Ti3Sc2Si4 (11-3) in P21/c
functional: r2SCAN meta-GGA
surface energy γ: 1.97 J m⁻²

Cd4SeS3 in Pmn21, (010) surface
functional: r2SCAN+rVV10
surface energy γ: 0.50 J m⁻²

Na2ZnSi2O6 in Fdd2, (011) surface
functional: r2SCAN meta-GGA
surface energy γ: 1.22 J m⁻²

Al4SiC4 (100) in Pnma
functional: r2SCAN meta-GGA
remark: may be polar
surface energy γ: 2.06 J m⁻²

RhLa2Si3 (20-21) in P6/mmm
functional: r2SCAN meta-GGA
surface energy γ: 1.17 J m⁻²

19H-SiC in P3m1, (10-13) surface
functional: r2SCAN meta-GGA
remark: may be polar
surface energy γ: 3.59 J m⁻²
experiment: SiC (phase not stated): mean surface energy = 2.8 J/m² (ceramic)

BaV2O6 in C222, (110) surface
functional: r2SCAN meta-GGA
remark: perhaps lowered by a distortion
surface energy γ: 0.61 J m⁻²

NiBa3Sb2O9 (0001) in P63/mmc
functional: r2SCAN meta-GGA
surface energy γ: 0.96 J m⁻²

SiI2Br (130) in C2/m
functional: r2SCAN+rVV10
surface energy γ: 0.11 J m⁻²

NiCo (01-12) in R-3m
functional: r2SCAN meta-GGA
surface energy γ: 2.23 J m⁻²

Ni5O12As2 (100) in C2/m
functional: r2SCAN meta-GGA
surface energy γ: 0.93 J m⁻²

AuRbO2 (100) in Cmcm
functional: r2SCAN meta-GGA
surface energy γ: 0.23 J m⁻²